Calculated properties

CrTa3 in P4/mmm by PBEsol -> volume 16 Å³/atom
In2Sc3Y3N8 in P2/m by PBEsol -> volume 13 Å³/atom
Ga3AlS4Se2 in Cm by PBEsol -> volume 24 Å³/atom
CuRhCo12Pd2 in Imm2 by PBEsol -> volume 11 Å³/atom
ordered W0.75Mo0.25 in P4/nmm by PBEsol -> volume 16 Å³/atom
Ru6Ge2Si in P-62m by r2SCAN -> volume 14 Å³/atom
In4AlP4Sb in I-4m2 by PBEsol -> volume 26 Å³/atom
GaIn3Al2N2As4 in Cm by PBEsol -> volume 21 Å³/atom
Sc2SbTe in R3m by PBEsol -> volume 25 Å³/atom
PdCo3Ti4 in C2/m by MACE-MPA-0 (machine-learned potential) -> volume 14 Å³/atom
NaLiMg4In2Se8 in Pm by r2SCAN -> volume 27 Å³/atom
KAuS3 in C2/c by r2SCAN -> volume 27 Å³/atom
ZnHg2S3 in Cmc21 by r2SCAN -> volume 24 Å³/atom
TaZr3S8 in R-3m by r²SCAN+D3(BJ) -> volume 22 Å³/atom
ordered Al0.5In1.5O3 in Imm2 by PBEsol -> volume 13 Å³/atom
ordered Ba0.5Ca0.5N2 in C2 by PBEsol -> volume 15 Å³/atom